DFT results

crystal & space group & method & remark & result \\
\hline
Y2SiGeO7 & P21/m & r²SCAN+D3(BJ)-ATM & doubtful & hole mass (harmonic mean over directions) 4.239 m_e \\
Ca3AsF3 & P21/m & r²SCAN & doubtful & hole mass (harmonic mean over directions) 0.855 m_e \\
Nb2VMn3Al6 & Imm2 & GGA-PBEsol & doubtful: the gap is so narrow that the bands may be inverted & hole mass (harmonic mean over directions) 0.643 m_e \\
BaSnSeTe & Pmm2 & LAK & doubtful & hole mass (harmonic mean over directions) 0.133 m_e \\
RbNa2CuO2 & I4mm & TASK & doubtful & hole mass (harmonic mean over directions) 3.768 m_e \\
CsTlHgS2 & P2/c & r²SCAN & doubtful & hole mass (harmonic mean over directions) 1.005 m_e \\
Li2AlBSe4 & I-4 & rVV10+U & - & hole mass (harmonic mean over directions) 0.448 m_e \\
Ag3Al2GaSe6 & C2 & GGA-PBEsol & - & hole mass (harmonic mean over directions) 0.164 m_e; shear modulus (Hill average) 17.95 GPa; Young's modulus (Hill average) 49.07 GPa; highest zone-centre vibration of the computed cell 368.3 cm⁻¹; energy of mixing from AgAlSe2 and AgGaSe2 in the P-4m2 structure 1.171 meV/atom; Poisson's ratio (Hill average) 0.367 \\
LaFBrI & R3m & LAK & doubtful & hole mass (harmonic mean over directions) 0.945 m_e \\
Mg5CdS2Se4 & P1 & optB88-vdW & - & hole mass (harmonic mean over directions) 0.526 m_e \\
Al5P2As2Sb & Imm2 & GGA-PBEsol & doubtful & hole mass (harmonic mean over directions) 0.394 m_e \\
SOCl2 & P21/m & PBEsol+D3 & doubtful: it relaxed to a cell whose proportions differ from the given one's by over 8% & hole mass (harmonic mean over directions) 3.640 m_e \\
CaTlInBr3Cl & Cm & LDA & doubtful: it relaxed to a cell whose proportions differ from the given one's by over 8% & hole mass (harmonic mean over directions) 1.383 m_e \\
Al3InS4Se2 & Cm & TASK & doubtful & hole mass (harmonic mean over directions) 2.646 m_e \\
AuAlS2 & R-3m & mTASK & - & hole mass (harmonic mean over directions) 0.630 m_e \\
CsZnCuSe2 & Cmme & r²SCAN & doubtful & hole mass (harmonic mean over directions) 1.324 m_e \\
Li2BaCaSb2 & P-3m1 & r²SCAN & - & hole mass (harmonic mean over directions) 0.207 m_e \\
RbHCl2 & I4/mcm & GGA-PBEsol & doubtful & hole mass (harmonic mean over directions) 1.471 m_e \\
Rb2Li2SeTe & P4mm & r²SCAN & doubtful & hole mass (harmonic mean over directions) 0.902 m_e \\
Sn2Ta3SbO12 & P1 & GGA-PBEsol & - & hole mass (harmonic mean over directions) 1.268 m_e; shear modulus (Hill average) 66.77 GPa; Young's modulus (Hill average) 167.2 GPa; highest zone-centre vibration of the computed cell 900.2 cm⁻¹; energy of mixing from SnSb2O6 and SnTa2O6 in the C2/c structure -10.13 meV/atom; Poisson's ratio (Hill average) 0.252 \\
ZnPSe3 & R-3 & PBEsol+D3(BJ) & - & hole mass (harmonic mean over directions) 0.612 m_e \\
VInSbF6 & P3 & r²SCAN+rVV10 & doubtful & hole mass (harmonic mean over directions) 6.537 m_e \\
CaBiAsO6 & P312 & GGA-PBEsol & - & hole mass (harmonic mean over directions) 3.724 m_e; shear modulus (Hill average) 49.34 GPa; Young's modulus (Hill average) 127.5 GPa; highest zone-centre vibration of the computed cell 639.1 cm⁻¹; energy of mixing from CaBi2O6 and CaAs2O6 in the P-31m structure 28.91 meV/atom; Poisson's ratio (Hill average) 0.292 \\
CdHgZn2S4 & R3m & r²SCAN & - & hole mass (harmonic mean over directions) 0.410 m_e \\